| crystal | space group | case | functional | remark | calculated energy gap [eV] | experiment |
|---|---|---|---|---|---|---|
| Sn3Cl8 (tin chloride) | P21/c, no. 14 | - | r²SCAN | - | 2.2 | - |
| CaSn2 | R-3m | (11-20) surface, 4.4 Å film | PBEsol | - | 0.0 | - |
| Al4 As1 In1 N4 | I-4, no. 82 | - | HSE06 | - | 2.6 | - |
| Au1 Cl1 Cs1 F2 | C2/m, no. 12 | (100) surface plane, d_slab = 9.4 Å | HSE06 | - | 2.8 | - |
| AlIn2Se3 (aluminum indium selenide) | P1, no. 1 | freestanding sheet, 1-layer slab | HSE06+D3 | - | 2.8 | - |
| Ruddlesden–Popper Sr3V2O7 | I4/mmm | - | PBEsol+DMFT | - | 0.0 | - |
| PrCo2Si2 | I4/mmm | - | PBEsol+SOC | - | 0.0 | - |
| Rb4Na2BiAs (rubidium sodium bismuth arsenide) | C2/m, no. 12 | - | HSE06 | - | 0.5 | - |
| Zr2B | R3m | (11-20) surface, 9.5 Å film | LDA | - | 0.0 | - |
| MoPt intermetallic | P4/mmm, no. 123 | (101) surface plane, d_slab = 4.5 Å | PBEsol | - | 0.0 | - |
| As1 Ba1 Sb1 Zn2 | P4/nmm, no. 129 | - | OFR2 | - | 0.0 | - |
| Y4Co4InGa intermetallic | P4/m, no. 83 | - | HSE06 | doubtful: it relaxed to a cell whose proportions differ from the given one's by over 8% | 0.0 | - |
| Cd3HgTe4 (cadmium mercury telluride) | P3m1, no. 156 | (11-20) surface plane, d_slab = 6.9 Å | HISS | - | 2.6 | Cd0.75Hg0.25Te (alloy, F-43m): optical gap = 1.15 eV (film, electrodeposited as x = 0.72, annealed at 300 C with Hg loss, optical absorption) |
| Sc2RhGa3 intermetallic | P63/mmc, no. 194 | (10-10) surface plane, d_slab = 4.5 Å | HSE12s | - | 0.0 | - |
| Mg4WTe3O16 | C2 | - | RS-DDH | - | 5.1 | - |
| Nb6Mo5Mn intermetallic | Immm, no. 71 | (001) surface plane, d_slab = 13.4 Å | HISS | - | 0.0 | - |
| Ti2VSi2 (titanium vanadium silicide) | P4/mbm, no. 127 | (100) surface plane, d_slab = 6.4 Å | vdW-DF2 | - | 0.0 | - |
| Au2Ni3Sn2 intermetallic | R-3m, no. 166 | - | r²SCAN | - | 0.0 | - |
| HoPtSi | Pnma | - | HSE06 | - | 0.0 | - |
| Y4ZnAl intermetallic | P4/mmm, no. 123 | - | PBEsol | - | 0.0 | - |
| Co3 Ge2 Ni1 Si2 Ti2 | C2, no. 5 | - | HSE06 | - | 0.0 | - |
| Ge3 Mo2 Si3 Ti1 | C2, no. 5 | - | PBEsol | - | 0.0 | - |
| Sr2Fe2OSe2F2 | I4/mmm | (100) surface, 6.0 Å film | r²SCAN | - | 0.0 | - |
| KNa2 | P63/mmc | - | HSE06 | - | 0.0 | - |
| Ge1 Se2 Sn1 | P21/m, no. 11 | freestanding sheet, N = 2 layers | HISS | - | 1.7 | - |
| Ta2Nb2Ir5 intermetallic | Immm, no. 71 | - | r²SCAN | - | 0.0 | - |
| L12 VCo3 | - | (311) surface plane, d_slab = 5.2 Å | PBEsol | doubtful | 0.0 | - |
| SrPdSb | P63/mmc | (11-20) surface, 6.7 Å film | HSE06 | - | 0.0 | - |
| Ag2 Cd1 Si1 Te4 | I-42m, no. 121 | (100) surface plane, d_slab = 9.4 Å | HSE06 | - | 1.1 | - |
| Se8Te3O | C2 | - | rev-vdW-DF2 | - | 0.3 | - |
| Pb4CdTe2Se3 | Cm | - | PBEsol | - | 0.5 | - |
| Nb2 Pb1 Sn2 Ti1 Zr3 | Amm2, no. 38 | - | HSE06 | - | 0.0 | - |